compound; space group; functional; remark; maximum zone-center phonon frequency (no LO-TO splitting) [cm⁻¹]
MgCu2SiOTe3; Cm; MACE-MPA-0 (machine-learned potential); without LO-TO splitting; 746
Al4P3As; Amm2; DFT (r2SCAN); without LO-TO splitting; 432
NaGeH3; R3m; DFT (PBEsol); without LO-TO splitting; 1658
CuAl; P4/mmm; hybrid DFT (HSE06); without LO-TO splitting; 245